When As2 Sc3 Zr1 (P-4m2, No. 115) (same cell size and shape as Sc3ZrSb2) is calculated with r²SCAN, the average nearest-neighbor distance is 2.949 Å and the average distance from the As site to its 9 nearest neighbors is 3.018 Å.

We ran r²SCAN on Ca1 S2 Sn1 (P4/mmm, No. 123) ((001)-plane biaxial strain: +3%, cell clamped out of plane) and found that its average nearest-neighbor distance is 2.877 Å, its shortest bond length from S to its first coordination sphere is 2.877 Å and its longest S bond length in the first coordination shell is 2.966 Å.

When Na2BaSrSb2 (P-4m2) (on the lattice of Na2BaSrAs2) is calculated with HSE06, the average nearest-neighbor distance is 3.166 Å and the average distance from the Sb site to its 8 nearest neighbors is 3.181 Å.

When Ag1 Au1 Ti1 (I4mm, No. 107) (same cell size and shape as TiPtAu) is calculated with GGA-PBEsol, the average nearest-neighbor distance is 2.743 Å and the average distance from the Ag site to its 14 nearest neighbors is 2.936 Å.

We ran r²SCAN on ordered Mg0.4Cd0.6S (Imm2, No. 44) ((100)-plane biaxial strain: +2%, cell clamped out of plane) and found that its average nearest-neighbor distance is 2.521 Å, its shortest bond length from Cd to its first coordination sphere is 2.566 Å and its longest Cd bond length in the first coordination shell is 2.587 Å.

We ran GGA-PBEsol on ordered In0.75Al0.25P (I-42m, No. 121) (same cell size and shape as In3AlAs4) and found that its average nearest-neighbor distance is 2.528 Å and its average distance from the P site to its 4 nearest neighbors is 2.592 Å.

When Nb1 P1 (R3m, No. 160) (same cell size and shape as ZrP) is calculated with r²SCAN, the average nearest-neighbor distance is 2.638 Å and the average distance from the Nb site to its 6 nearest neighbors is 2.657 Å.

When Mg2 O3 Zn1 (P4/nmm, No. 129) (+3% [100] uniaxial strain, lateral dimensions fixed) is calculated with r²SCAN, the average nearest-neighbor distance is 2.104 Å, the shortest bond length from Mg to its first coordination sphere is 2.091 Å and the longest Mg bond length in the first coordination shell is 2.144 Å.